Computed values

When rhombohedral In₅Bi [R32] is calculated with DFT-PBEsol, the calculated band gap is 0.00 eV.
We ran DFT-r2SCAN on monoclinic Ca₃Al₂TiSi₃O₁₃F₂ [Cc] and found that its shear modulus is 78 GPa and its Young's modulus is 196 GPa.
When orthorhombic RbSn₃As₃ [Pnma] is calculated with DFT-HSE06, the volume is 32.3 Å³ per atom.
When a neutral Te-site vacancy (VTe) in tetragonal CuCd₂AlTe₄ [I4̄2m] (tellurium-rich environment) is calculated with r2SCAN+rVV10, the formation energy is 2.84 eV.
When orthorhombic CaPdSn₂(021) surface [Cmcm] is calculated with DFT-r2SCAN, the work function is 3.22 eV.
When monoclinic FeCr₄Sn₃(PO₄)₈ [Cm] is calculated with r2SCAN+U, the volume is 11.8 Å³ per atom.
We ran r2SCAN, Reuss's bound at 300 K on hafnium lead carbide MAX phase and found that its Reuss bulk modulus at 300 K by r2SCAN is 129.0 GPa.
When tetragonal HoFe₂Si₂ [I4/mmm] is calculated with DFT-r2SCAN (remark: 4f moments left out), the largest atomic moment is 2.58 μB, the magnetisation is 0.76 T, the size of the spin polarisation at Fermi level is 10 % and the lead of parallel spins over the best other order is 39 meV per magnetic atom.